Simulation summary

HSE06 run on rutile (TiO₂), palladium-on-titanium substitution (PdTi), charge +1, spin 1/2, about C1 symmetry, nucleus: Ti with 6 O at 1.80 to 2.16 Å, 2.16 Å from the atom with the most spin (remark: not checked against measurements; a lower, rearranged state exists; the sign means little, as η is near 1) finished: quadrupole coupling eQVzz/h of ⁴⁷Ti = -23.2 MHz, field-gradient asymmetry η = 0.90